Compound	Symmetry	System	Method	Remark	Result
ordered Sn0.3Si0.7	R3m, #160	biaxial ε_∥ = -0.75%, (0001) plane	DFT-LDA	doubtful: so small a gap may close between the k-points	theoretical band gap 0.0 eV
Cd1 Cl2 O2 Ti1	Pmm2, #25	-	PBE+D3(BJ)	-	a 3.395 Å; lattice parameter b 3.757 Å; c lattice constant 8.537 Å; ρ_calc 4.014 g/cm³; average nearest-neighbor distance 2.162 Å
Al1 C2 Nb1	P6_3mc, #186	-	GGA-PBE	doubtful: the gap is so narrow that the bands may be inverted	harmonic average of the effective mass of holes over crystal directions 0.559 m₀
Ca1 Cr2 O8 P2	R-3, #148	-	PBE+U	-	formation energy from the elements -2.5 eV/atom